formula  space group  system  method  remark  result
C(0.25 ML)/Pt(111)  -  -  r2SCAN+rVV10  the program warned about an electronic state; the added element's arrangement is assumed  work function 5.79 eV
beta-gallium(III) oxide  C2/m  H_i-Li_Ga, on the Ga site with 4 O neighbours at a mean 1.84 Å, net spin 1 μB at charge +2 and 2 μB at charge +1  HISS  the same atoms are lower as another defect; this method missed its lab check  transition level above valence band (+2/+1) 1.18 eV; transition level below conduction band (+2/+1) 4.21 eV
gas-phase abstraction reaction of H atoms with Nb(CH3)3Cl2 to give Nb(CH2)(CH3)2Cl2 and H2  -  -  transition-state theory with Eckart tunneling on PW6B95-D3(BJ)//ωB97X-D3(BJ)  not checked against measurements  log10 of the rate constant in cm³ molecule⁻¹ s⁻¹ (100 °C, high-pressure limit) -12.4; log10 of the rate constant in cm³ molecule⁻¹ s⁻¹ (200 °C, high-pressure limit) -12.0; log10 of the rate constant in cm³ molecule⁻¹ s⁻¹ (300 °C, high-pressure limit) -11.6; log10 of the rate constant in cm³ molecule⁻¹ s⁻¹ (400 °C, high-pressure limit) -11.4
reaction H2* → 2 H* on Al/Ir-terminated IrAl(110) precovered with 4.9 I per nm²  -  1.02 nm² cell  harmonic transition-state theory on rev-vdW-DF2  this method missed its lab check on clean surfaces' barriers  log10 of the backward rate constant in s⁻¹ (300 °C, per site at unit coverages) -1.6; log10 of the reaction probability per collision from the gas (300 °C, if the layer doesn't block it) -10.9
hydroxylated α-Al2O3(0001), with 15.3 bridging OH per nm²  -  reaction O-H* + (O)2SiH2* → (O)3SiH* + H2 (later ligand exchange; following O-H* + SiH2Cl2 → O-SiH2Cl* + HCl and then O-H* + O-SiH2Cl* → (O)2SiH2* + HCl; the grafted Si is bonded to two O of the surface), 1.37 nm² cell  r2SCAN+rVV10  -  highest occupied level of the slab (before the step, relative to vacuum) -5.93 eV; lowest unoccupied level of the slab (before the step, relative to vacuum) -0.70 eV; change in the cell's outward dipole (at the transition state, from the surface before the step) -0.38 e Å
hexagonal lanthana  -  C_O center, charge 0, spin 1, on the O site with 6 La at a mean 2.73 Å, about C2h symmetry, nucleus: O with 4 La at 2.37 to 2.43 Å, 3.14 Å from the atom with the most spin, mean of 4 alike  PBEsol on HSE06 geometries  -  isotropic ¹⁷O hyperfine coupling a -1.49 MHz; axial ¹⁷O hyperfine coupling b (A∥ = a + 2b) -1.68 MHz; quadrupole coupling eQVzz/h of ¹⁷O -0.55 MHz; net spin on the atom (in its Voronoi cell) 0.030 electrons
3C-silicon carbide  F-43m  Sb_C center, charge +1  r2SCAN + T-matrix  not checked against measurements; the defect's scattering is probably a little low; a charged defect's resonance can depend on the cell's size  lowest resonant phonon-scattering frequency (sharp or broad, from the scattering phase shifts) 4.2 THz
cobalt monosilicide  P2_13  substrate-free layer, 0.76 nm thick, parallel to the (111) plane, 12 atomic layers, unlike faces with the top one Co-terminated and cut 0.71 Å above the next Si layer, with 3 N atoms/nm² adsorbed in an ordered layer on the top face  r2SCAN  magnetic here, unlike the bulk, perhaps spuriously; functionals differ widely on its moments  density of states at the Fermi level (per atom of the conductor) 0.325 states/(eV atom)